DFT results

Au2 Bi2 In1 in P21/m; DFT (PBEsol); mean atomic volume 26 A^3/atom
Ho1 Na1 O2 in C2/m, P2/m configuration, 50% heteroatomic pairs; DFT (PBEsol); ρ 6.731 g/cm^3; nearest-neighbor distance averaged over all atoms 2.331 Å
Ag1 Au3 Cu1 Sn3 in P3m1, +3% equibiaxial strain in (10-10); DFT (r2SCAN); mean atomic volume 21 A^3/atom
MgBeSnPbAs4 in P1; MACE-MPA-0 (machine-learned potential); incompressibility 56 GPa
Sc2 Se2 Te1 in Immm; DFT (LDA); lowest ω_opt(Γ) (< 0 if imaginary) 49.91 cm^-1
Ag2 Cu1 Ru2 in I4/mmm; DFT (PBEsol); E_form 0.2 eV per atom
Cr1 Cu4 Se1 Te3 in Cm; hybrid DFT (HSE06); max. atomic spin moment m_s 3.456 μ_B
Li1 O6 Ti2 Y1 in R3, with the lattice vectors of LiScTi2O6; AM05; computed band gap E_g 3.2 eV
Os2Ni9As in P4/mmm; PBEsol+DMFT; computed band gap E_g 0.0 eV
Ag1 Al1 Se2 in P-4m2, +3% equibiaxial strain in (001); DFT (PBEsol); strong optical absorption onset E_onset at 10 μm⁻¹ 2.261 eV; reflectance at 589 nm 25.13 %; refractive index n (λ = 589 nm) 2.942; Im(ñ) at 589 nm 0.423; refractive index n (λ = 193 nm) 2.103; Im(ñ) at 193 nm 2.088; vs measured: unstrained Ag1 Al1 Se2 (chalcopyrite, I-42d): refractive index 2.47
HfZr4N5 in I4/mmm, +1.5% biaxial strain in the (110) plane; DFT (PBEsol); D(E) averaged from about 0.2 eV below to about 0.2 eV above E_F 0.329 states/eV per atom; total energy per atom referenced to zero strain 9.966 meV per atom; average in-plane normal stress (+ tensile, − compressive) 9.054 GPa
Cu3 Ga1 Sn4 Sr2 in P-4m2; DFT (r2SCAN); E_form -0.4 eV per atom